First-principles data

1. nanosheet of InSe with 3 quadruple layers arranged as AbbA BccB CaaC, sites labeled bottom to top, uppercase for anions, external vertical electric field D/ε0, upward taken as positive, frozen geometry: rev-vdW-DF2 (remark: not checked against measurements) electronic polarizability per area α<sub>⊥</sub>/ε_0 (from the slope of the potential step versus applied field) 22.41 Å
2. pair of parallel-oriented WSi<sub>2</sub>N<sub>4</sub> septuple layers stacked AbBcBbA BcCaCcB from bottom to top, sites labeled bottom to top, uppercase for anions, external vertical electric field D/ε0, upward taken as positive, frozen geometry: rev-vdW-DF2 (remark: not checked against measurements) electronic polarizability per area α<sub>⊥</sub>/ε_0 (from the slope of the potential step versus applied field) 15.60 Å